Relaxed structures from a DFT study of Be on Ga's site at the Ga core of the 30° Shockley partial in GaSb (F-43m)

They can include metastable forms and reference structures, such as a clean host or a free molecule. Learned potentials proposed many of the starting structures, and made any amorphous part.

The defect in the dipole's cell (BeGa287Sb288, charge -1), relaxed in r2SCAN:
576
Lattice="23.1983 -21.2788 1.0439 21.9976 21.2788 -0.9209 0 0 17.3492" pbc="T T T"
Sb 13.516 10.187 -0.39
Ga 16.042 11.065 -0.251
Ga 31.078 11.06 -0.313
Sb 18.607 6.64 -0.197
Sb 26.134 6.62 -0.163
Ga 21.119 7.512 -0.162
Ga 28.631 7.498 -0.223
Sb 21.088 10.168 -0.176
Sb 28.594 10.151 -0.226
Ga 23.596 11.046 -0.17
Sb 16.066 13.73 -0.226
Ga 26.094 14.587 -0.164
Sb 23.712 3.083 -0.077
Ga 18.675 3.986 -0.126
Ga 26.208 3.967 -0.106
Sb 23.593 13.703 -0.133
Ga 18.591 14.601 -0.145
Sb 26.12 17.243 -0.084
Sb 18.655 17.258 -0.058
Ga 21.177 18.155 -0.027
Sb 14.02 -0.481 0.15
Ga 23.833 0.43 0.053
Ga 16.463 0.451 0.058
Ga 14.037 -3.145 0.305
Ga 29.07 -3.091 0.259
Sb 31.694 -7.496 0.431
Sb 34.226 -3.864 0.422
Ga 11.611 -6.83 0.502
Ga 34.211 -6.548 0.531
Sb 11.629 -4.215 0.509
Sb 9.08 -7.585 0.641
Ga 6.608 -3.132 0.773
Ga 36.772 -3.025 0.925
Sb 6.649 -0.453 0.935
Ga 4.212 0.481 1.046
Sb 44.588 -0.457 1.179
Ga 42.107 0.444 1.237
Sb 4.565 3.123 1.305
Sb 36.936 -0.381 1.392
Ga 7.12 3.991 1.374
Sb 7.179 6.653 1.478
Ga 37.313 4.039 1.612
Sb 37.351 6.682 1.653
Ga 9.715 7.506 1.69
Sb 12.361 3.047 1.831
Sb 34.824 3.215 1.808
Ga 32.37 7.548 1.789
Sb 32.344 10.191 1.824
Ga 12.256 11.106 1.751
Ga 14.867 3.98 1.948
Sb 14.812 6.64 1.862
Sb 29.892 6.627 1.935
Sb 17.31 10.182 1.932
Sb 10.368 -0.674 2.006
Ga 29.962 3.969 1.994
Sb 22.377 6.624 2.016
Ga 17.331 7.523 1.955
Ga 24.881 7.502 2.006
Sb 24.845 10.156 1.995
Ga 27.344 11.034 1.951
Ga 19.828 11.056 1.99
Sb 19.839 13.714 2.028
Sb 27.333 13.686 1.985
Ga 22.35 14.597 2.047
Sb 32.517 -0.433 2.124
Sb 19.945 3.093 2.068
Sb 27.472 3.086 2.065
Ga 22.448 3.97 2.078
Sb 22.4 17.254 2.135
Ga 24.907 18.151 2.112
Sb 25.14 -0.453 2.211
Ga 20.099 0.443 2.243
Ga 27.636 0.432 2.165
Ga 22.758 -17.269 2.347
Sb 17.611 -0.449 2.289
Ga 12.736 0.439 2.262
Sb 20.255 -18.169 2.378
Sb 22.829 -14.612 2.428
Ga 25.339 -13.725 2.44
Ga 22.83 -6.641 2.439
Sb 22.772 -3.986 2.37
Ga 17.755 -3.103 2.395
Ga 25.276 -3.105 2.373
Ga 17.842 -13.715 2.493
Sb 17.851 -11.063 2.52
Sb 25.367 -11.067 2.472
Ga 20.348 -10.179 2.472
Ga 27.882 -10.184 2.518
Sb 20.328 -7.525 2.455
Sb 27.878 -7.525 2.492
Ga 15.314 -6.664 2.536
Sb 15.273 -4.009 2.482
Sb 30.357 -3.974 2.474
Ga 32.869 -3.046 2.526
Ga 30.394 -6.633 2.573
Ga 10.338 -3.264 2.616
Sb 32.941 -11.093 2.684
Ga 12.85 -10.228 2.66
Sb 12.835 -7.584 2.694
Sb 35.476 -7.494 2.736
Ga 34.811 0.703 2.655
Ga 7.827 -6.717 2.828
Sb 7.842 -4.073 2.888
Ga 38.01 -6.646 2.981
Ga 8.11 0.453 2.994
Sb 38.062 -3.986 3.067
Ga 40.611 -3.125 3.166
Sb 3.046 -0.458 3.219
Ga 0.571 0.455 3.284
Sb 40.886 -0.471 3.398
Ga 38.416 0.39 3.497
Sb 8.432 3.07 3.529
Sb 38.534 3.082 3.731
Ga 36.113 7.549 3.844
Ga 10.998 3.888 3.922
Sb 10.995 6.579 3.893
Sb 13.516 10.186 3.95
Ga 33.633 4.161 3.979
Sb 33.591 6.77 3.978
Ga 13.515 7.507 4.004
Ga 31.098 11.045 4.019
Sb 18.599 6.634 4.141
Ga 28.642 7.51 4.111
Sb 28.601 10.162 4.109
Ga 16.04 11.067 4.09
Sb 16.058 13.733 4.123
Sb 16.152 3.092 4.161
Sb 31.212 3.087 4.157
Ga 18.668 3.977 4.215
Ga 26.214 3.965 4.229
Sb 26.146 6.621 4.171
Ga 21.113 7.51 4.176
Sb 21.088 10.167 4.16
Ga 23.596 11.049 4.167
Sb 23.604 13.707 4.203
Ga 18.583 14.6 4.201
Ga 26.108 14.593 4.172
Sb 26.156 17.254 4.249
Ga 31.286 0.405 4.313
Sb 23.719 3.086 4.257
Sb 18.636 17.257 4.297
Ga 21.155 18.153 4.318
Sb 28.812 -0.454 4.395
Sb 21.399 -0.449 4.397
Ga 16.295 0.447 4.428
Ga 23.887 0.435 4.373
Sb 23.994 -18.161 4.51
Ga 26.516 -17.261 4.525
Ga 21.511 -3.102 4.529
Sb 13.793 -0.476 4.544
Ga 19.016 -17.277 4.569
Sb 19.079 -14.618 4.643
Sb 26.592 -14.604 4.613
Ga 21.578 -13.727 4.606
Sb 21.597 -11.069 4.638
Ga 24.102 -10.183 4.637
Sb 24.088 -7.527 4.618
Ga 19.075 -6.645 4.626
Ga 26.599 -6.649 4.645
Sb 19.019 -3.992 4.561
Sb 26.547 -3.994 4.566
Ga 14.01 -3.126 4.645
Ga 29.056 -3.099 4.608
Ga 29.116 -13.722 4.679
Sb 29.155 -11.058 4.702
Ga 16.603 -10.186 4.7
Sb 16.583 -7.535 4.69
Sb 14.119 -11.094 4.795
Ga 31.681 -10.173 4.825
Sb 31.698 -7.497 4.768
Ga 11.548 -6.655 4.848
Sb 34.246 -3.875 4.768
Ga 34.22 -6.558 4.868
Sb 11.524 -3.984 4.862
Sb 9.074 -7.582 4.977
Ga 6.668 -3.144 5.104
Ga 36.817 -3.075 5.245
Sb 6.914 -0.477 5.212
Ga 34.902 0.697 5.169
Ga 4.412 0.453 5.338
Sb 44.506 -0.457 5.553
Ga 42.025 0.447 5.636
Sb 4.592 3.111 5.631
Sb 37.187 -0.46 5.692
Ga 7.135 3.983 5.693
Sb 7.19 6.647 5.803
Ga 37.345 4.049 5.922
Sb 37.362 6.689 5.993
Ga 9.722 7.505 6.021
Sb 34.873 3.194 6.076
Ga 12.255 11.108 6.09
Sb 12.321 3.028 6.188
Sb 14.799 6.623 6.205
Ga 32.361 7.564 6.187
Sb 32.342 10.202 6.186
Ga 14.848 3.956 6.294
Ga 29.949 3.976 6.309
Sb 22.38 6.624 6.35
Sb 29.885 6.633 6.277
Ga 17.321 7.512 6.294
Ga 24.883 7.5 6.338
Sb 17.307 10.173 6.269
Sb 24.844 10.154 6.33
Ga 19.827 11.049 6.326
Ga 27.344 11.029 6.29
Sb 27.327 13.68 6.329
Sb 32.752 -0.375 6.42
Sb 19.951 3.093 6.402
Sb 27.462 3.085 6.408
Ga 22.453 3.97 6.414
Sb 19.843 13.707 6.362
Ga 22.354 14.595 6.379
Ga 24.916 18.157 6.436
Ga 20.128 0.443 6.538
Sb 22.409 17.253 6.462
Sb 17.647 -0.454 6.559
Sb 25.103 -0.457 6.58
Ga 27.585 0.431 6.559
Sb 20.242 -18.166 6.726
Ga 22.749 -17.267 6.691
Sb 22.768 -3.989 6.713
Ga 17.757 -3.107 6.719
Ga 25.271 -3.108 6.715
Sb 22.824 -14.61 6.769
Ga 17.852 -13.711 6.828
Ga 25.333 -13.717 6.78
Sb 25.368 -11.059 6.809
Ga 20.349 -10.178 6.813
Sb 20.326 -7.524 6.799
Sb 27.887 -7.514 6.829
Ga 22.827 -6.643 6.781
Sb 15.277 -4.013 6.801
Sb 30.381 -3.953 6.809
Ga 12.569 0.423 6.763
Sb 17.853 -11.06 6.861
Ga 27.885 -10.175 6.859
Ga 15.32 -6.667 6.861
Ga 30.407 -6.617 6.908
Ga 32.899 -3.01 6.859
Sb 32.943 -11.094 7.02
Ga 12.851 -10.23 6.962
Sb 12.839 -7.588 6.958
Sb 35.47 -7.493 7.083
Ga 10.307 -3.26 7.14
Ga 7.822 -6.73 7.171
Ga 38.001 -6.64 7.334
Sb 7.819 -4.089 7.26
Sb 38.04 -3.979 7.442
Ga 40.583 -3.112 7.519
Sb 3.101 -0.451 7.481
Ga 7.938 0.48 7.499
Ga 0.622 0.455 7.566
Sb 10.29 -0.667 7.752
Sb 40.758 -0.449 7.798
Sb 8.393 3.092 7.886
Ga 38.264 0.473 7.967
Sb 38.503 3.137 8.095
Sb 10.984 6.586 8.235
Ga 36.109 7.558 8.184
Ga 10.976 3.9 8.272
Ga 33.659 3.987 8.321
Sb 33.629 6.649 8.308
Ga 13.509 7.509 8.342
Sb 13.516 10.186 8.287
Sb 28.595 10.151 8.448
Ga 16.042 11.063 8.427
Ga 31.08 11.058 8.364
Sb 16.172 3.09 8.496
Sb 31.184 3.114 8.488
Ga 18.675 3.986 8.549
Sb 18.607 6.64 8.478
Sb 26.134 6.62 8.511
Ga 21.119 7.512 8.512
Ga 28.631 7.498 8.454
Sb 21.088 10.167 8.498
Ga 23.596 11.046 8.504
Sb 16.066 13.728 8.459
Sb 23.593 13.703 8.542
Ga 18.591 14.601 8.531
Ga 26.094 14.586 8.511
Ga 31.433 0.47 8.588
Sb 23.712 3.083 8.597
Ga 26.208 3.966 8.571
Sb 26.12 17.243 8.59
Sb 18.653 17.258 8.621
Ga 21.175 18.154 8.649
Sb 21.344 -0.45 8.748
Sb 28.93 -0.444 8.697
Ga 23.836 0.43 8.73
Ga 16.463 0.451 8.733
Sb 24.007 -18.161 8.839
Sb 14.02 -0.481 8.824
Ga 19.008 -17.273 8.918
Ga 26.527 -17.263 8.851
Sb 26.598 -14.606 8.941
Ga 21.575 -13.725 8.948
Sb 19.004 -3.988 8.901
Sb 26.558 -3.984 8.902
Ga 21.498 -3.102 8.868
Ga 29.071 -3.093 8.942
Sb 19.075 -14.614 8.986
Ga 29.124 -13.732 9.01
Sb 21.601 -11.067 8.977
Sb 29.157 -11.065 9.037
Ga 16.592 -10.189 9.039
Ga 24.106 -10.18 8.976
Sb 16.566 -7.536 9.031
Sb 24.096 -7.524 8.955
Ga 19.061 -6.643 8.966
Ga 26.607 -6.64 8.981
Ga 14.038 -3.145 8.979
Sb 14.095 -11.07 9.133
Sb 31.693 -7.497 9.108
Sb 34.233 -3.865 9.115
Ga 31.68 -10.174 9.161
Ga 11.611 -6.83 9.176
Ga 34.209 -6.547 9.21
Sb 11.629 -4.216 9.184
Sb 9.08 -7.588 9.316
Ga 6.608 -3.132 9.447
Ga 36.783 -2.997 9.606
Sb 6.649 -0.453 9.609
Ga 4.212 0.48 9.721
Sb 44.585 -0.457 9.86
Ga 42.103 0.441 9.931
Sb 4.565 3.122 9.98
Ga 7.12 3.991 10.049
Sb 36.869 -0.358 10.081
Sb 7.179 6.653 10.153
Ga 37.294 4.044 10.307
Sb 37.35 6.684 10.335
Ga 9.715 7.506 10.366
Ga 12.256 11.109 10.427
Sb 12.361 3.047 10.505
Sb 34.834 3.151 10.512
Sb 14.812 6.639 10.537
Ga 32.37 7.548 10.48
Sb 32.344 10.191 10.503
Ga 14.868 3.98 10.623
Sb 29.892 6.628 10.612
Ga 17.331 7.522 10.631
Sb 17.311 10.181 10.609
Ga 27.344 11.034 10.626
Sb 10.368 -0.674 10.679
Sb 19.945 3.093 10.742
Sb 27.469 3.084 10.742
Ga 29.957 3.971 10.685
Sb 22.377 6.624 10.69
Ga 24.881 7.501 10.681
Sb 24.845 10.156 10.669
Ga 19.829 11.056 10.664
Sb 19.84 13.713 10.703
Sb 27.333 13.686 10.659
Ga 22.351 14.597 10.722
Sb 32.575 -0.405 10.833
Ga 22.449 3.97 10.753
Sb 22.401 17.254 10.81
Ga 24.907 18.151 10.787
Sb 25.142 -0.454 10.888
Ga 12.736 0.439 10.937
Ga 20.099 0.443 10.917
Ga 27.64 0.43 10.852
Ga 22.758 -17.269 11.023
Sb 22.772 -3.986 11.045
Ga 25.276 -3.106 11.049
Sb 17.611 -0.449 10.963
Sb 20.257 -18.17 11.058
Sb 22.829 -14.613 11.104
Ga 25.339 -13.726 11.115
Sb 25.366 -11.067 11.147
Ga 20.348 -10.178 11.148
Sb 20.328 -7.524 11.13
Ga 22.83 -6.641 11.114
Ga 17.755 -3.103 11.07
Ga 17.841 -13.714 11.17
Sb 17.851 -11.063 11.196
Ga 27.881 -10.184 11.193
Sb 27.877 -7.525 11.167
Ga 15.314 -6.664 11.211
Ga 30.392 -6.63 11.249
Sb 15.274 -4.009 11.157
Sb 30.361 -3.972 11.152
Ga 32.866 -3.024 11.209
Ga 12.85 -10.227 11.337
Ga 10.338 -3.264 11.29
Sb 32.941 -11.092 11.359
Sb 12.835 -7.583 11.368
Sb 35.475 -7.492 11.414
Ga 7.827 -6.717 11.502
Sb 7.842 -4.073 11.562
Ga 38.005 -6.632 11.66
Ga 8.111 0.453 11.668
Ga 34.841 0.705 11.66
Sb 38.053 -3.972 11.753
Ga 40.604 -3.121 11.843
Sb 3.048 -0.459 11.894
Ga 0.573 0.454 11.96
Sb 40.859 -0.468 12.083
Ga 38.377 0.381 12.181
Sb 8.432 3.07 12.203
Sb 38.533 3.078 12.41
Ga 36.109 7.551 12.523
Ga 10.998 3.888 12.597
Sb 10.995 6.579 12.567
Sb 13.516 10.187 12.624
Ga 33.651 4.142 12.664
Sb 33.595 6.754 12.661
Ga 13.515 7.508 12.679
Ga 31.097 11.048 12.696
Sb 16.152 3.092 12.836
Sb 31.218 3.086 12.833
Sb 18.6 6.633 12.816
Sb 26.145 6.622 12.846
Ga 28.641 7.511 12.787
Sb 21.088 10.166 12.835
Sb 28.601 10.163 12.784
Ga 23.597 11.048 12.841
Ga 16.039 11.071 12.765
Sb 16.057 13.737 12.797
Ga 26.109 14.593 12.846
Sb 23.718 3.086 12.932
Ga 18.668 3.976 12.89
Ga 26.212 3.966 12.906
Ga 21.113 7.509 12.851
Sb 23.604 13.707 12.877
Ga 18.583 14.601 12.875
Sb 26.157 17.253 12.924
Ga 23.885 0.435 13.048
Ga 31.308 0.402 13.007
Sb 18.637 17.258 12.969
Ga 21.155 18.153 12.993
Sb 28.828 -0.451 13.076
Sb 21.397 -0.45 13.071
Ga 16.295 0.447 13.102
Sb 23.995 -18.161 13.185
Ga 19.008 -17.278 13.244
Ga 26.516 -17.261 13.2
Sb 19.019 -3.992 13.236
Sb 26.548 -3.993 13.241
Ga 21.511 -3.103 13.204
Sb 13.793 -0.476 13.219
Sb 19.079 -14.619 13.319
Sb 26.592 -14.604 13.288
Ga 21.576 -13.727 13.282
Sb 21.596 -11.068 13.313
Ga 24.102 -10.183 13.312
Sb 24.088 -7.527 13.293
Ga 19.075 -6.646 13.301
Ga 26.599 -6.647 13.32
Ga 14.01 -3.126 13.32
Ga 29.056 -3.096 13.283
Ga 29.116 -13.722 13.354
Sb 29.155 -11.057 13.376
Ga 16.603 -10.186 13.376
Sb 16.583 -7.536 13.365
Sb 31.698 -7.495 13.442
Sb 34.246 -3.868 13.442
Sb 14.119 -11.092 13.471
Ga 31.681 -10.171 13.499
Ga 11.548 -6.655 13.523
Ga 34.216 -6.547 13.541
Sb 11.524 -3.983 13.536
Sb 9.074 -7.58 13.652
Ga 6.668 -3.144 13.778
Ga 36.805 -3.01 13.916
Sb 6.916 -0.477 13.886
Ga 4.415 0.453 14.012
Be 34.89 0.704 14.032
Sb 44.506 -0.458 14.227
Sb 37.015 -0.378 14.334
Ga 42.025 0.445 14.305
Sb 4.593 3.111 14.306
Ga 7.135 3.983 14.367
Sb 7.19 6.648 14.477
Ga 37.302 4.029 14.589
Sb 34.872 3.058 14.713
Sb 37.352 6.672 14.665
Ga 9.722 7.506 14.696
Ga 12.256 11.111 14.763
Sb 12.322 3.028 14.862
Sb 14.799 6.623 14.879
Ga 32.361 7.565 14.858
Sb 17.308 10.173 14.942
Sb 32.341 10.203 14.861
Ga 14.848 3.956 14.968
Ga 29.951 3.975 14.98
Sb 22.38 6.625 15.025
Sb 29.885 6.632 14.951
Ga 17.322 7.512 14.968
Ga 24.883 7.5 15.013
Sb 24.844 10.154 15.005
Ga 19.827 11.049 15
Ga 27.343 11.029 14.965
Sb 19.844 13.707 15.035
Sb 27.327 13.68 15.004
Sb 32.851 -0.322 15.075
Sb 19.951 3.093 15.077
Sb 27.464 3.085 15.082
Ga 22.452 3.971 15.089
Ga 22.355 14.595 15.054
Sb 22.41 17.253 15.135
Ga 24.917 18.157 15.111
Sb 17.646 -0.454 15.233
Ga 20.127 0.443 15.213
Ga 27.582 0.43 15.228
Sb 25.1 -0.458 15.253
Sb 20.241 -18.167 15.398
Ga 22.748 -17.267 15.366
Sb 22.824 -14.61 15.443
Sb 22.767 -3.99 15.388
Ga 17.757 -3.107 15.394
Ga 25.269 -3.109 15.389
Ga 12.569 0.423 15.438
Ga 17.84 -13.72 15.501
Ga 25.333 -13.716 15.455
Sb 17.849 -11.067 15.535
Sb 25.369 -11.057 15.484
Ga 20.345 -10.181 15.488
Ga 27.886 -10.172 15.533
Sb 20.324 -7.527 15.474
Sb 27.891 -7.51 15.503
Ga 15.32 -6.667 15.536
Ga 22.825 -6.644 15.456
Sb 15.277 -4.012 15.476
Sb 30.39 -3.942 15.48
Ga 32.897 -2.957 15.514
Ga 12.85 -10.228 15.638
Sb 12.839 -7.587 15.633
Ga 30.411 -6.607 15.581
Sb 32.944 -11.093 15.694
Sb 35.471 -7.489 15.751
Ga 7.821 -6.728 15.846
Ga 10.307 -3.26 15.815
Sb 7.818 -4.088 15.935
Ga 37.998 -6.623 16.001
Sb 38.036 -3.958 16.098
Ga 40.585 -3.108 16.19
Sb 3.104 -0.451 16.155
Ga 0.626 0.455 16.236
Ga 7.938 0.48 16.174
Sb 10.291 -0.667 16.427
Sb 40.75 -0.448 16.462
Ga 38.245 0.459 16.552
Sb 8.393 3.092 16.56
Sb 38.499 3.124 16.749
Ga 10.976 3.9 16.946
Ga 33.675 3.974 16.909
Sb 10.984 6.586 16.909
Ga 36.105 7.554 16.851
Sb 33.629 6.638 16.972
Ga 13.509 7.509 17.017
Ga 31.434 0.46 17.187
Sb 16.171 3.09 17.171
Sb 31.195 3.11 17.153
Sb 21.342 -0.45 17.423
Sb 28.93 -0.442 17.362
Sb 24.007 -18.161 17.512
Ga 26.527 -17.263 17.525
Ga 21.497 -3.103 17.542
Ga 19 -17.276 17.587
Sb 26.598 -14.606 17.615
Ga 21.573 -13.727 17.621
Sb 24.096 -7.524 17.629
Ga 19.06 -6.644 17.64
Sb 19.004 -3.989 17.576
Sb 26.558 -3.984 17.575
Sb 19.073 -14.617 17.658
Ga 29.124 -13.732 17.684
Sb 21.6 -11.069 17.651
Sb 29.158 -11.064 17.711
Ga 16.59 -10.19 17.712
Ga 24.105 -10.181 17.65
Sb 16.566 -7.537 17.705
Ga 26.607 -6.64 17.654
Sb 14.095 -11.073 17.807
Ga 31.681 -10.173 17.834
